Simulation summary

| Formula | Symmetry | Case | Functional | Remark | Result |
|---|---|---|---|---|---|
| silicon-I | - | N$_{\mathrm{i}}$–N$_{\mathrm{i}}$, charge 0, C2h symmetry, local vibrational mode: the 3rd highest of 8, shared by the defect's N and N | r²SCAN | - | ¹⁴N → ¹⁵N isotope shift of the harmonic frequency with both defect N atoms substituted -17.7 1/cm |
| 4H-SiC | P63mc | interstitial H next to interstitial N, 4H polytype, charge +1, Cs symmetry, local vibrational mode: the 2nd highest of 5, a bend or wag of H across its bond to C | r²SCAN | - | H→D isotope shift of the defect's harmonic vibrational frequency -380.6 1/cm; ratio of harmonic wavenumbers before and after replacing the H atom in the defect with deuterium 1.330; harmonic ¹⁴N → ¹⁵N isotope shift for the defect N atom -3.7 1/cm; isotopic shift Δω in the harmonic approximation (¹³C relative to ¹²C at a site 1.09 Å from the H of the defect) -1.8 1/cm |
| β-silicon nitride | P6$_3$/m, #176 | N$_{\mathrm{Si}}$ center, charge 0, C1 symmetry, local vibrational mode: the 2nd highest of 3 found about its light atoms, in a phonon gap | r²SCAN | its lab check passed, but had no case like this; further local modes may be missing | harmonic ¹⁴N → ¹⁵N isotope shift for the defect N atom -3.9 1/cm; change in harmonic vibrational wavenumber when one ¹⁴N lying 1.46 Å from the defect's nitrogen is replaced by ¹⁵N -10.1 1/cm |
| α-gallium nitride | - | Si$_{\mathrm{N}}$ center, charge 0, Cs but nearly C3v symmetry, local vibrational mode: the highest of 3, mainly a stretch of Ga-Si, in a phonon gap | r²SCAN | its lab check passed, but had no case like this | isotopic shift Δν in the harmonic approximation (³⁰Si relative to ²⁸Si at the Si atom of the defect) -11.7 1/cm |
| monoclinic hafnia | P2$_1$/c, #14 | C$_{\mathrm{O}}$–Si$_{\mathrm{Hf}}$, charge -2, at a 4-fold site of O, C1 symmetry, local vibrational mode: the highest of 2, mainly a stretch of O-Si | r²SCAN | its lab check passed, but had no case like this | isotopic shift Δν in the harmonic approximation (³⁰Si relative to ²⁸Si at the Si atom of the defect) -4.1 1/cm; Δω$_{harm}$ (¹⁶O → ¹⁸O at an O site 1.67 Å from the defect Si) -37.1 1/cm |
| IGZO | P2/m, #10 | Si$_{\mathrm{Ga}}$–Zn$_{\mathrm{Ga}}$, Ga and Zn ordered in rows, charge 0, C1 symmetry, local vibrational mode: the 4th highest of 4 | r²SCAN | its lab check passed, but had no case like this | isotopic shift Δν in the harmonic approximation (³⁰Si relative to ²⁸Si at the Si atom of the defect) -7.7 1/cm |
| alpha-Al2O3 | R-3c | C on Al's site next to N on O's site, charge 0, C1 symmetry, local vibrational mode: the highest of 3, shared by the defect's C and N | r²SCAN | its lab check passed, but had no case like this | harmonic ¹⁴N → ¹⁵N isotope shift for the defect N atom -17.0 1/cm; harmonic vibrational frequency shift on substituting ¹³C for the defect's ¹²C -36.8 1/cm |
| quartz (silica) | P3$_2$21, #154 | As$_{\mathrm{Si}}$–N$_{\mathrm{O}}$, charge +1, C1 symmetry, local vibrational mode: the only one, an asymmetric Si-N-As stretch, in a phonon gap | r²SCAN | its lab check passed, but had no case like this | harmonic ¹⁴N → ¹⁵N isotope shift for the defect N atom -24.1 1/cm |